{"formula": "Bi2Fe4O9", "sg": "Pbam", "xc": "Boltzmann equation in r²SCAN", "remark": "without scattering by spins", "κ_L,max/κ_L,min at room temperature (r2SCAN, BTE)": 1.22, "κ_lat along the lowest-conductivity axis (T = 300 K, BTE, r²SCAN) [W/m-K]": 3.15, "average κ_L (r2SCAN, 300 K) [W/m-K]": 3.57}
{"formula": "Ba3Ga3Si", "sg": "Imm2", "xc": "r²SCAN", "current spin polarization (I_maj − I_min)/(I_maj + I_min) [%]": 24, "lowest plasma frequency ω_p along any direction [eV]": 0.67, "maximum directional plasma frequency ω_p,max [eV]": 2.05, "ρ × λ [10⁻¹⁶ Ω m²]": 58.4, "best-axis resistivity scaling figure of merit ρ_0 × λ [10⁻¹⁶ Ω m²]": 34.6, "ρ_0λ along the worst transport axis [10⁻¹⁶ Ω m²]": 253.7}